First-principles data

Q: What does rev-vdW-DF2 give for Cu(111) with adsorbed Al(CH3)3?
A: The ΔZPE of adsorption is -0.01 eV, the net Bader charge of the adsorbate is 0.05 e, the ΔΦ_ads at an area of 0.9 nm² per adsorbate is -0.18 eV and the maximum harmonic vibrational wavenumber of the adsorbate is 3002 cm-1.

Task: estimate the rev-vdW-DF2 result for SiBr2I2 adsorbate on TaSi2(10-12), Si-terminated.
Answer: ΔZPE of adsorption 0.01 eV, net Bader charge of the adsorbate -0.04 e, ΔΦ_ads at an area of 1.53 nm² per adsorbate -0.43 eV and maximum harmonic vibrational wavenumber of the adsorbate 451 cm-1

Q: What does rev-vdW-DF2 give for Ru(0001) with adsorbed RuCl3 (remark: some starts fell apart, so it may be short-lived)?
A: The ΔZPE of adsorption is 0.02 eV, the net Bader charge of the adsorbate is -0.93 e, the ΔΦ_ads at an area of 1.02 nm² per adsorbate is -0.15 eV and the maximum harmonic vibrational wavenumber of the adsorbate is 270 cm-1.

Task: estimate the rev-vdW-DF2 result for Mo(321) with adsorbed MoO2Br (remark: some starts fell apart, so it may be short-lived).
Answer: ΔZPE of adsorption 0.02 eV, net Bader charge of the adsorbate -1.90 e, ΔΦ_ads at an area of 1.11 nm² per adsorbate 0.17 eV and maximum harmonic vibrational wavenumber of the adsorbate 498 cm-1

Q: What does rev-vdW-DF2 give for NO* on the Si-terminated hexagonal MoSi2(10-11) surface (remark: some starts fell apart, so it may be short-lived)?
A: The ΔZPE of adsorption is 0.06 eV, the net Bader charge of the adsorbate is -2.27 e, the ΔΦ_ads at an area of 1.07 nm² per adsorbate is 0.11 eV and the maximum harmonic vibrational wavenumber of the adsorbate is 627 cm-1.

Q: What does rev-vdW-DF2 give for CoCp(CO)2 adsorbed on Co/Si-terminated CoSi2(110)?
A: The ΔZPE of adsorption is -0.05 eV, the net Bader charge of the adsorbate is -0.89 e, the ΔΦ_ads at an area of 1.62 nm² per adsorbate is -0.18 eV and the maximum harmonic vibrational wavenumber of the adsorbate is 3128 cm-1.

Task: estimate the rev-vdW-DF2 result for an HEtCp molecule adsorbed on the (211) surface of rhodium (EtCpH: 1-ethylcyclopentadiene).
Answer: ΔZPE of adsorption 0 eV, net Bader charge of the adsorbate -0.06 e, ΔΦ_ads at an area of 1.07 nm² per adsorbate -0.84 eV and maximum harmonic vibrational wavenumber of the adsorbate 3094 cm-1

Task: estimate the rev-vdW-DF2 result for W(110) with adsorbed SiBr3CH3.
Answer: ΔZPE of adsorption -0.01 eV, net Bader charge of the adsorbate -0.14 e, ΔΦ_ads at an area of 1.14 nm² per adsorbate -1.51 eV and maximum harmonic vibrational wavenumber of the adsorbate 3036 cm-1

Task: estimate the rev-vdW-DF2 result for CH3CH2OH adsorbed on Ir(111).
Answer: ΔZPE of adsorption 0.03 eV, net Bader charge of the adsorbate 0.09 e, ΔΦ_ads at an area of 1.03 nm² per adsorbate -0.97 eV and maximum harmonic vibrational wavenumber of the adsorbate 3504 cm-1

Q: What does rev-vdW-DF2 give for CH3C(CH3)NH adsorbate on Mo3Si(110), Si-terminated?
A: The ΔZPE of adsorption is 0.05 eV, the net Bader charge of the adsorbate is -0.84 e, the ΔΦ_ads at an area of 1.35 nm² per adsorbate is -0.35 eV and the maximum harmonic vibrational wavenumber of the adsorbate is 3289 cm-1.

Q: What does rev-vdW-DF2 give for PH3 adsorbed on Si-terminated IrSi(011) (axes b < a < c)?
A: The ΔZPE of adsorption is 0.12 eV, the net Bader charge of the adsorbate is 0.28 e, the ΔΦ_ads at an area of 1.57 nm² per adsorbate is -0.40 eV and the maximum harmonic vibrational wavenumber of the adsorbate is 2346 cm-1.

Q: What does rev-vdW-DF2 give for SiBrCl3 adsorbed on Si/Ti-terminated C54-TiSi2(131) (axes a < b < c)?
A: The ΔZPE of adsorption is 0 eV, the net Bader charge of the adsorbate is -0.19 e, the ΔΦ_ads at an area of 1.11 nm² per adsorbate is -0.40 eV and the maximum harmonic vibrational wavenumber of the adsorbate is 588 cm-1.